First-principles data

## monoclinic RaGa2Br8 [C2/m, No. 12]
r2SCAN + spin-orbit coupling results
energy separation of the spin-split valence bands: 0.00 meV
coefficient α of the SOC-induced valence-band spin splitting: 0.00 eV Å
magnitude of the conduction-band spin splitting: 0.00 meV
linear spin-splitting coefficient of the conduction band: 0.00 eV Å

## orthorhombic Rb5AsS4F2 [Amm2, No. 38]
r2SCAN + spin-orbit coupling results
energy separation of the spin-split valence bands: 0.00 meV
magnitude of the conduction-band spin splitting: 0.00 meV

## rhombohedral KSc3Cr2O8(OH)6 [R-3m, No. 166]
r2SCAN + spin-orbit coupling results
energy separation of the spin-split valence bands: 0.00 meV
coefficient α of the SOC-induced valence-band spin splitting: 0.00 eV Å
magnitude of the conduction-band spin splitting: 0.00 meV
linear spin-splitting coefficient of the conduction band: 0.00 eV Å

## PbGa2Cl2F6 [P-3m1]
r2SCAN + spin-orbit coupling results
energy separation of the spin-split valence bands: 0.00 meV
coefficient α of the SOC-induced valence-band spin splitting: 0.00 eV Å
magnitude of the conduction-band spin splitting: 0.00 meV
linear spin-splitting coefficient of the conduction band: 0.00 eV Å

## monoclinic K3Pb2TaS6 [C2/m, No. 12]
r2SCAN + spin-orbit coupling results
energy separation of the spin-split valence bands: 0.00 meV
coefficient α of the SOC-induced valence-band spin splitting: 0.00 eV Å
magnitude of the conduction-band spin splitting: 0.00 meV
linear spin-splitting coefficient of the conduction band: 0.00 eV Å

## trigonal RbIrCdH6 [P312, No. 149]
r2SCAN + spin-orbit coupling results
energy separation of the spin-split valence bands: 620 meV
magnitude of the conduction-band spin splitting: 13 meV

## monoclinic K2In2Te3 [C2/m, No. 12]
r2SCAN + spin-orbit coupling results
energy separation of the spin-split valence bands: 0.00 meV
coefficient α of the SOC-induced valence-band spin splitting: 0.00 eV Å
magnitude of the conduction-band spin splitting: 0.00 meV
linear spin-splitting coefficient of the conduction band: 0.00 eV Å

## monoclinic InS2BrO8 [C2/m, No. 12]
r2SCAN + spin-orbit coupling results
energy separation of the spin-split valence bands: 0.00 meV
coefficient α of the SOC-induced valence-band spin splitting: 0.00 eV Å
magnitude of the conduction-band spin splitting: 0.00 meV
linear spin-splitting coefficient of the conduction band: 0.00 eV Å